Simulation summary

crystal	space group	system	theory	remark	result
Mn2PtNi5	Pbam, No. 55	Au_Pt, on 1 of 4 sublattice sites	SOGGA	doubtful: it includes the strain energy of another functional's geometry	substitution energy 0.7 eV
BaTiF6	-	(11-20) film, ~7 Å thick	DFT-LDA	-	calculated smallest direct gap 4.824 eV
HBiSe2O6	-	V_Se⁰ (site 1 of 2) in a sheet, pure-element reservoirs, 30-atom supercell	MACE-MPA-0 (machine-learned potential)	-	formation energy 3.5 eV
MgYAg6	C2/m, No. 12	Pb_Ag (next to 8 Ag, 3 Mg and 1 Y), 8.33% Pb-doped	DFT-LDA	-	density of states within about 0.4 eV of the Fermi level 0.336 states/eV per atom